* aluminum nitride, substitutional tungsten on the aluminum site, overall spin moment 2 μB when the defect charge is +1, 3 μB when it is 0: HSE (remark: the spin is unsure; such values missed their lab check) emission width at 0 K (electron capture at charge +1) 0.39 eV, emission width at 0 K (hole capture at charge 0) 0.48 eV
* gaseous Sn(SiCl3)Cl3, name: trichloro(trichlorosilyl)tin: G0W0@ωB97X-D3(BJ)//ωB97X-D3(BJ) binding energy of occupied level 1 (counted from the highest, with levels of like energy grouped) 10.9 eV